Computed values

At the r2SCAN+D3(BJ) level, AlPSiS (P3m1, No. 156) shows an E_f of -0.62 eV atom⁻¹.